Within TM, Pd2AsSe (No. 14) (remark: doubtful: it includes the strain energy of another functional's geometry) is found to have an enthalpy of formation of -0.30 eV atom⁻¹.
Within GGA-PBEsol, Hf2N2Se (No. 71) is found to have an enthalpy of formation of -1.67 eV atom⁻¹.
Ni3Sn2Sb2 (Cm) was studied in r2SCAN+rVV10, where its enthalpy of formation equals -0.19 eV atom⁻¹.
PtPdV6Ge4 (Pm) was studied in PET-OMat-S (machine-learned potential), where its enthalpy of formation equals -0.28 eV atom⁻¹.
Cr2Pd2AgAu3 (No. 69) was studied in GGA-PBEsol, where its enthalpy of formation equals 0.03 eV atom⁻¹.
Within HSE, Ta2Pt (No. 140) (remark: doubtful: it includes the strain energy of another functional's geometry) is found to have an enthalpy of formation of -0.54 eV atom⁻¹.
Within GGA-PBEsol, NbMo2C3 (No. 190) is found to have an enthalpy of formation of -0.22 eV atom⁻¹.
Within r²SCAN, Cu2Ni5 (No. 12) is found to have an enthalpy of formation of 0.04 eV atom⁻¹.